DFT results

[DFT-r2SCAN] monoclinic Tl2S3 [Cc]: modulus of elasticity in shear = 9 GPa, Young's modulus = 24 GPa
[HSE06+D3] NaTlTe [P4/nmm]: E_form = -0.65 eV per atom
[r2SCAN+rVV10] orthorhombic CsHoCdTe3 [Cmcm], (010)-oriented surface (remark: may be polar): surface energy σ = 0.64 J m-2
[DFT-r2SCAN] orthorhombic ZrAsTe [Immm]: volume = 24.1 Å^3/atom
[DFT-r2SCAN] Zn2GeS4 [I-4]: calculated band gap E_g = 2.36 eV
[DD-r2SCANH with spin-orbit coupling] ZnTiN2 [Pna21]: calculated band gap E_g = 3.67 eV
[Boltzmann equation in the hybrid HSE06+D3] trigonal Ge2Te3 [P-31m] (remark: relaxed again to a c axis 8% shorter than its try's): fractional contribution of the wave-like channel to κ_ph at T = 300 K (BTE, HSE06 force constants) = 6.71 %, mean phonon Γ/ω (HSE06, 300 K) = 2.2 %
[DFT-r2SCAN] MgV4Se8 [F-43m]: bulk modulus K = 59 GPa
[G0W0 with spin-orbit coupling] tetragonal BiGa2S4 [P4/nnc]: calculated band gap E_g = 2.84 eV
[r2SCAN+rVV10] rhombohedral Ti3ON [R3c]: volume = 11.0 Å^3/atom
[the Boltzmann equation for a metal (on r2SCAN's electron-phonon coupling, with PBEsol's spin-orbit correction)] AcCdIn [C2/m]: electron λ_mfp (300 K, r2SCAN, any SOC correction applied) = 5.9 nm, intrinsic (phonon-limited) resistivity ρ_e-ph at T = 300 K (r²SCAN plus SOC correction, if any) = 64.54 micro-ohm cm, r2SCAN resistivity of a square wire of width 8 nm at 300 K, including any spin-orbit correction = 90.4 micro-ohm cm, electron mean free time in the Drude model at 300 K = 10.5 fs, resistivity along the most resistive direction divided by that along the least resistive (r²SCAN, any spin-orbit correction included) = 1.93, phonon-limited resistivity at 300 K along the most conductive direction (r2SCAN, with any spin-orbit correction) = 51.03 micro-ohm cm
[DFT-r2SCAN] monoclinic Sr4V4O11 [C2]: volume = 12.9 Å^3/atom